{"formula": "ZnHgTe2", "sg": "R3m", "case": "under biaxial strain of +2% in the (11-20) plane", "xc": "PBEsol", "lattice parameter c [Å]": 44.62, "ρ [g cm⁻³]": 6.769, "mean nearest-neighbor separation [Å]": 2.719, "smallest first-neighbour distance of mercury [Å]": 2.802, "longest Hg–neighbour distance in the first coordination sphere [Å]": 2.831, "εzz (z normal to the (11-20) plane) [%]": -1.625}
{"formula": "La2ReO5", "sg": "I4/m", "case": "-1.5% uniaxial strain along [110]", "xc": "PBEsol", "lattice parameter c [Å]": 5.989, "ρ [g cm⁻³]": 7.703, "mean nearest-neighbor separation [Å]": 2.100, "smallest first-neighbour distance of oxygen [Å]": 1.925, "longest O–neighbour distance in the first coordination sphere [Å]": 2.397, "mean lateral strain ε_lat [%]": 0.515}
{"formula": "NbTaLi2O6", "sg": "R3", "case": "uniaxially strained by +0.8% along [11-20]", "xc": "PBEsol", "lattice parameter c [Å]": 13.77, "ρ [g cm⁻³]": 6.034, "mean nearest-neighbor separation [Å]": 1.933, "smallest first-neighbour distance of lithium [Å]": 2.040, "longest Li–neighbour distance in the first coordination sphere [Å]": 2.294, "mean lateral strain ε_lat [%]": -0.163}
{"formula": "CuSnO2", "sg": "P4mm", "xc": "PBE+D3(BJ)", "remark": "doubtful", "lattice parameter c [Å]": 4.241}